First-principles data

Calculations on a V_Mo[0] center (site 1 of 3) in ordered W0.5Mo1.5C [P2] (supercell size: 24 atoms, reference: pure elements) with r2SCAN yield a defect formation energy of 2.3 eV.

With optPBE-vdW, we obtain for a Hf_Sc center in rock-salt scandium monosulfide [Fm-3m] (1/16 substitution) a density of states within about 0.4 eV of the Fermi level of 0.587 states/eV per atom.

With r2SCAN, we obtain for V2NiCuO7 [Cc] a shear modulus (Hill average) of 32.90 GPa, a Young's modulus (Hill average) of 88.36 GPa, a largest spin moment on one atom of 1.645 μB, a Poisson's ratio (Hill average) of 0.343, a longitudinal speed of sound in a polycrystal of 5.969 km/s and a transverse speed of sound in a polycrystal of 2.920 km/s.

Calculations on NiPd3Cu2Sn2 [Pmmm] with HSE06 yield a calculated band gap of 0.0 eV.